First-principles data

- Bi$_4$O$_{15}$TeW$_2$ (space group C2/c), species: O2, start: crystal: r²SCANh weight fraction released as O$_2$ in the first step 0.5 %
- Ba$_5$Hg$_3$O(001) surface (space group P4/mmm): DFT (r2SCAN) molecular NH$_3$ adsorption energy (DFT, r2SCAN) -0.52 eV
- B$_2$HfO$_6$Sr (space group R$\bar{3}$): hybrid DFT (HSE06) computed smallest direct band-gap energy E$_g$,dir 7.19 eV
- Cs12O3Te2 (space group Pm): DFT (r2SCAN) volume 53.3 Å³ per atom
- Zr4NbC5 (space group I4/m): DFT (r2SCAN) volume 12.7 Å³ per atom
- Ca2MoO5 (space group C2): DFT (r2SCAN) bulk modulus K 80 GPa
- Fe$_5$MgO$_9$(001) surface (space group P$\bar{1}$), on: anion: r²SCAN+U anion-site hydrogen adsorption energy ΔE$_{ads}$ -1.81 eV
- V4WC4 (space group P21/c): DFT (r2SCAN) volume 10.1 Å³ per atom
- GePbSn$_6$Te$_8$ (space group Fm$\bar{3}$m): hybrid DFT (HSE06) (remark: without spin-orbit coupling) computed band gap 0.10 eV
- K2TiO3 (space group Cmcm): r²SCAN+rVV10 volumetric mass density 3.10 g/cc, formation energy ΔE$_{cp}$ relative to the most competing phases -60 meV per atom, cohesive energy 5.25 eV per atom; vs measured: density 3.1 g/cm³
- CaO$_4$ScTb (space group P2$_1$2$_1$2$_1$): DFT (r2SCAN) (remark: 4f moments left out) net spin moment 0.00 μ_B/atom
- LiHg2GaS4 (space group Pmn21): DFT (r2SCAN) hydrogenic donor binding energy 17.7 meV, effective Bohr radius of a hydrogenic donor 31.5 Å, static relative permittivity ε$_r$ screening a point charge 13.0